First-principles data

compound & method & transition-state B–H bond length for the bond being broken [Å] & absolute value of the transition-state imaginary frequency, frozen slab [cm-1] & transition-state net Bader charge of the adsorbate [e] & zero-point energy contribution to the forward activation barrier [eV] \\
\hline
cleavage of a bond to H in BHN(C(CH3)(NCH3))(CH3)* forming BN(C(CH3)(NCH3))(CH3)* and H* on ruthenium (10-15) & rev-vdW-DF2 & 1.72 & 287 & -0.41 & -0.06 \\
BH3* dissociation to BH2* + H* at the (111) surface of rhodium & rev-vdW-DF2 & 1.95 & 276 & 0.11 & -0.06 \\